Calculated properties

Calculations on the Al_Cu–S_Cu defect pair in copper (space group Fm-3m) (108-site supercell) with PBEsol on rescaled r2SCAN geometries (remark: the same calculation in r2SCAN missed its lab check on indium's pairs in Cu and Ag) yield an E_bind for the most energetically favourable geometry found (positive if bound) of 0.015 eV.

Calculations on one Hf atom on defect-free freestanding single-layer 1T-PtS2 with RPBE on r2SCAN+rVV10 geometries (remark: the same calculation in r2SCAN+rVV10 missed its lab check) yield a binding strength at the deepest site, measured from the isolated atom (positive if bound) of 7.38 eV and an E_TS (through-sheet penetration, free atom = 0) of -4.50 eV.

With r2SCAN+rVV10, we obtain for one In atom on defect-free freestanding single-layer 1H-WSe2 (remark: this method missed its lab check) a binding strength at the deepest site, measured from the isolated atom (positive if bound) of 0.82 eV, an E_TS (through-sheet penetration, free atom = 0) of 4.55 eV, a most favorable site energy measured from bulk indium of 1.82 eV and a transition-state energy for passing through the sheet, relative to bulk In of 7.20 eV.

Calculations on one Co atom on free-standing pristine monolayer 1T-PtS2 with rev-vdW-DF2 on r2SCAN+rVV10 geometries (remark: the same calculation in r2SCAN+rVV10 missed its lab check) yield a binding strength at the deepest site, measured from the isolated atom (positive if bound) of 3.13 eV and an E_TS (through-sheet penetration, free atom = 0) of -0.89 eV.

With rev-vdW-DF2 on r2SCAN+rVV10 geometries, we obtain for a single Si atom on freestanding graphene with one C monovacancy (remark: barely checked against measurements) an energy released on binding the free atom at its most stable site of 8.48 eV.

With RPBE on r2SCAN+rVV10 geometries, we obtain for Na adatom on free-standing 1L 1H-WSe2 with one V_W point defect (remark: the same calculation in r2SCAN+rVV10 missed its lab check) a binding strength at the deepest site, measured from the isolated atom (positive if bound) of 1.94 eV, an E_TS (through-sheet penetration, free atom = 0) of -0.80 eV, a most favourable site energy, adatom on the perfect sheet taken as zero of -1.76 eV and a transition-state energy of through-layer migration, adatom on the pristine layer as reference of -0.63 eV.

Calculations on one W atom adsorbed on 2% biaxially tensile-strained free-standing pristine monolayer 1H-WSe2 with rev-vdW-DF2 on r2SCAN+rVV10 geometries (remark: the same calculation in r2SCAN+rVV10 missed its lab check; a lower state that displaces an atom of the sheet isn't counted) yield a binding strength at the deepest site, measured from the isolated atom (positive if bound) of 4.31 eV.

Calculations on one K atom on free-standing pristine monolayer 1H-MoS2 with rev-vdW-DF2 on r2SCAN+rVV10 geometries (remark: the same calculation in r2SCAN+rVV10 missed its lab check) yield a binding strength at the deepest site, measured from the isolated atom (positive if bound) of 1.62 eV and an E_TS (through-sheet penetration, free atom = 0) of 8.74 eV.

Calculations on one Sn atom on free-standing monolayer 1H-NbS2 with two S vacancies, one in each face and as close as they can be with rev-vdW-DF2 (remark: the same calculation in r2SCAN+rVV10 missed its lab check; a lower state that displaces an atom of the sheet isn't counted) yield a binding strength at the deepest site, measured from the isolated atom (positive if bound) of 4.02 eV, a most favorable site energy measured from bulk tin of -0.73 eV and a most favourable site energy, adatom on the perfect sheet taken as zero of 0.23 eV.

Calculations on one Nb adatom on free-standing monolayer h-BN with a tetravacancy (one N and its three neighbours removed) with O substituted at all 6 rim sites with r2SCAN+rVV10 (remark: this method missed its lab check) yield a binding strength at the deepest site, measured from the isolated atom (positive if bound) of 0.86 eV, a most favorable site energy measured from bulk niobium of 5.90 eV and a most favourable site energy, adatom on the perfect sheet taken as zero of 0.07 eV.

Calculations on the N_i–N_i defect pair in ruthenium metal (space group P63/mmc) (96-site supercell, 2.58 Å apart, sharing 3 host neighbours, each N beside 6 Ru) with RPBE on rescaled r2SCAN geometries (remark: not checked against measurements) yield a binding energy E_b (positive values indicate an attractive interaction) of -0.281 eV.

Calculations on one Hf atom on free-standing graphene with a four-atom hole (one C and its three neighbours) whose 6 rim atoms each carry one H with r2SCAN+rVV10 (remark: this method missed its lab check; a lower state that displaces an atom of the sheet isn't counted) yield a binding strength at the deepest site, measured from the isolated atom (positive if bound) of 3.48 eV, a most favorable site energy measured from bulk hafnium of 3.21 eV and a most favourable site energy, adatom on the perfect sheet taken as zero of -1.84 eV.

With RPBE on r2SCAN+rVV10 geometries, we obtain for single Bi atom on free-standing ML 1H-WSe2 with one empty Se column (remark: the same calculation in r2SCAN+rVV10 missed its lab check) a binding strength at the deepest site, measured from the isolated atom (positive if bound) of 1.48 eV, an E_TS (through-sheet penetration, free atom = 0) of 1.70 eV, a most favourable site energy, adatom on the perfect sheet taken as zero of -1.54 eV and a transition-state energy of through-layer migration, adatom on the pristine layer as reference of 1.64 eV.

With r2SCAN+rVV10, we obtain for single palladium atom on free-standing graphene with a C monovacancy under a 4% biaxial tensile strain (remark: this method missed its lab check) a binding strength at the deepest site, measured from the isolated atom (positive if bound) of 6.43 eV, a most favorable site energy measured from bulk palladium of -1.99 eV and a most favourable site energy, adatom on the perfect sheet taken as zero of -4.64 eV.

With HSE06+rVV10 on r2SCAN+rVV10 geometries, we obtain for one Nb atom on defect-free freestanding single-layer 1T-PtSe2 (remark: the same calculation in r2SCAN+rVV10 missed its lab check) a binding strength at the deepest site, measured from the isolated atom (positive if bound) of 5.85 eV.

With HSE06-D3(BJ) on r2SCAN+rVV10 geometries, we obtain for one B atom on free-standing monolayer h-BN with a single B vacancy (remark: barely checked against measurements) an energy released on binding the free atom at its most stable site of 16.81 eV and an energy relative to an adatom on the pristine sheet (at its deepest site) of -16.22 eV.

With RPBE on r2SCAN+rVV10 geometries, we obtain for one Mn atom on a free-standing InSe monolayer missing one Se atom from its upper face (remark: the same calculation in r2SCAN+rVV10 missed its lab check) a binding strength at the deepest site, measured from the isolated atom (positive if bound) of 2.44 eV, an E_TS (through-sheet penetration, free atom = 0) of -0.81 eV, a most favourable site energy, adatom on the perfect sheet taken as zero of -2.09 eV and a transition-state energy of through-layer migration, adatom on the pristine layer as reference of -0.46 eV.

Calculations on Rh single atom + V_Se(top) + V_Se(bottom), nearest pair, in free-standing 1T-HfSe2 monolayer with RPBE on r2SCAN+rVV10 geometries (remark: the same calculation in r2SCAN+rVV10 missed its lab check; the empty opening is metastable) yield a binding strength at the deepest site, measured from the isolated atom (positive if bound) of 5.97 eV, an E_TS (through-sheet penetration, free atom = 0) of -4.63 eV, a most favourable site energy, adatom on the perfect sheet taken as zero of -2.31 eV and a transition-state energy of through-layer migration, adatom on the pristine layer as reference of -0.98 eV.

Calculations on one Cu atom on free-standing monolayer 1H-MoS2 with one Mo vacancy with HSE06+rVV10 on r2SCAN+rVV10 geometries (remark: the same calculation in r2SCAN+rVV10 missed its lab check) yield a binding strength at the deepest site, measured from the isolated atom (positive if bound) of 5.48 eV and a most favourable site energy, adatom on the perfect sheet taken as zero of -4.11 eV.

With rev-vdW-DF2, we obtain for one V atom on free-standing monolayer 1H-NbS2 with two S vacancies, one in each face and as close as they can be (remark: the same calculation in r2SCAN+rVV10 missed its lab check; a lower state that displaces an atom of the sheet isn't counted; a site away from the opening is lower) a binding strength at the deepest site, measured from the isolated atom (positive if bound) of 5.34 eV, a most favorable site energy measured from bulk vanadium of 0.23 eV and a most favourable site energy, adatom on the perfect sheet taken as zero of 0.58 eV.

Calculations on one Mo atom on free-standing monolayer 1H-MoSe2 with one Mo vacancy with HSE06+rVV10 on r2SCAN+rVV10 geometries (remark: the same calculation in r2SCAN+rVV10 missed its lab check) yield a binding strength at the deepest site, measured from the isolated atom (positive if bound) of 12.60 eV, an E_TS (through-sheet penetration, free atom = 0) of -4.60 eV, a most favourable site energy, adatom on the perfect sheet taken as zero of -11.59 eV and a transition-state energy of through-layer migration, adatom on the pristine layer as reference of -3.59 eV.

With rev-vdW-DF2 on r2SCAN+rVV10 geometries, we obtain for one Sb atom on defect-free freestanding single-layer 1H-MoTe2 (remark: the same calculation in r2SCAN+rVV10 missed its lab check) a binding strength at the deepest site, measured from the isolated atom (positive if bound) of 0.58 eV and an E_TS (through-sheet penetration, free atom = 0) of 2.22 eV.

With RPBE on rescaled r2SCAN geometries, we obtain for interstitial O paired with Mo substituting for Al in aluminium (space group Fm-3m) (108-site supercell) (remark: not checked against measurements; takes r2SCAN's k-mesh correction, which is too large for this functional; may not be converged with the k-mesh) an E_bind for the most energetically favourable geometry found (positive if bound) of 0.089 eV.

With rev-vdW-DF2 on r2SCAN+rVV10 geometries, we obtain for Cr adatom on freestanding h-BN monolayer with a B vacancy, biaxially stretched by 6% (remark: the same calculation in r2SCAN+rVV10 missed its lab check) a binding strength at the deepest site, measured from the isolated atom (positive if bound) of 9.68 eV, an E_TS (through-sheet penetration, free atom = 0) of -9.37 eV, a most favourable site energy, adatom on the perfect sheet taken as zero of -9.35 eV and a transition-state energy of through-layer migration, adatom on the pristine layer as reference of -9.05 eV.

With RPBE on r2SCAN+rVV10 geometries, we obtain for single Ni atom on suspended single-layer 1H-WSe2 with one V_Se in the top face (remark: the same calculation in r2SCAN+rVV10 missed its lab check) a binding strength at the deepest site, measured from the isolated atom (positive if bound) of 3.68 eV and a most favourable site energy, adatom on the perfect sheet taken as zero of -1.67 eV.

With rev-vdW-DF2 on r2SCAN+rVV10 geometries, we obtain for one gold atom on a free-standing, defect-free hexagonal BN monolayer (remark: the same calculation in r2SCAN+rVV10 missed its lab check) a binding strength at the deepest site, measured from the isolated atom (positive if bound) of 0.37 eV and an E_TS (through-sheet penetration, free atom = 0) of 7.51 eV.

Calculations on Pd single atom + V_S(top) + V_S(bottom), nearest pair, in free-standing 1T-PtS2 monolayer with rev-vdW-DF2 on r2SCAN+rVV10 geometries (remark: the same calculation in r2SCAN+rVV10 missed its lab check; the empty opening is metastable) yield a binding strength at the deepest site, measured from the isolated atom (positive if bound) of 4.11 eV, an E_TS (through-sheet penetration, free atom = 0) of -1.94 eV, a most favourable site energy, adatom on the perfect sheet taken as zero of -1.67 eV and a transition-state energy of through-layer migration, adatom on the pristine layer as reference of 0.51 eV.

Calculations on Ir adatom on free-standing 1L 1H-TaS2 with one V_Ta point defect with RPBE on rev-vdW-DF2 geometries (remark: the same calculation in r2SCAN+rVV10 missed its lab check) yield a binding strength at the deepest site, measured from the isolated atom (positive if bound) of 10.57 eV, an E_TS (through-sheet penetration, free atom = 0) of -6.17 eV, a most favourable site energy, adatom on the perfect sheet taken as zero of -6.09 eV and a transition-state energy of through-layer migration, adatom on the pristine layer as reference of -1.69 eV.

Calculations on one Al atom on free-standing graphene with a four-atom hole (one C and its three neighbours) whose 6 rim atoms each carry one H with r2SCAN+rVV10 (remark: this method missed its lab check) yield a binding strength at the deepest site, measured from the isolated atom (positive if bound) of 1.95 eV, an E_TS (through-sheet penetration, free atom = 0) of -0.73 eV, a most favorable site energy measured from bulk aluminum of 1.78 eV, a transition-state energy for passing through the sheet, relative to bulk Al of 3.01 eV, a most favourable site energy, adatom on the perfect sheet taken as zero of -0.88 eV and a transition-state energy of through-layer migration, adatom on the pristine layer as reference of 0.34 eV.

With rev-vdW-DF2 on r2SCAN+rVV10 geometries, we obtain for one Ir atom on free-standing monolayer 1H-WS2 with a vacancy of one W and three of its S neighbours (cut from the upper face) (remark: the same calculation in r2SCAN+rVV10 missed its lab check) a binding strength at the deepest site, measured from the isolated atom (positive if bound) of 8.49 eV and a most favourable site energy, adatom on the perfect sheet taken as zero of -5.41 eV.

With HSE06+rVV10 on r2SCAN+rVV10 geometries, we obtain for single Ti atom on a pristine graphene monolayer without a substrate (remark: the same calculation in r2SCAN+rVV10 missed its lab check) a binding strength at the deepest site, measured from the isolated atom (positive if bound) of 1.34 eV and an E_TS (through-sheet penetration, free atom = 0) of 5.94 eV.

With r2SCAN+rVV10, we obtain for single Sr atom on free-standing ML 1H-MoS2 with one empty S column (remark: this method missed its lab check) a binding strength at the deepest site, measured from the isolated atom (positive if bound) of 4.09 eV, an E_TS (through-sheet penetration, free atom = 0) of 2.89 eV, a most favorable site energy measured from bulk strontium of -2.11 eV, a transition-state energy for passing through the sheet, relative to bulk Sr of 4.87 eV, a most favourable site energy, adatom on the perfect sheet taken as zero of -2.36 eV and a transition-state energy of through-layer migration, adatom on the pristine layer as reference of 4.62 eV.